First-principles data

ωB97X-D3(BJ) predicts that the PtHCl(CO)2 + H2 → PtH2(CO)2 + HCl TS (protolysis, gas phase) (on the singlet surface) has a H···Cl separation in the nascent bond of 1.80 Å and a BO_Mayer(H–Cl) of the forming bond of 0.26.
ωB97X-D3(BJ) gives the gas-phase adduct of HfCl2F2 with HF preceding protonolysis to HfClF3 and HCl (S = 0) a r_H–Cl (bond formed during the reaction) of 2.31 Å and a Mayer bond order of the H–Cl bond formed in the reaction of 0.07.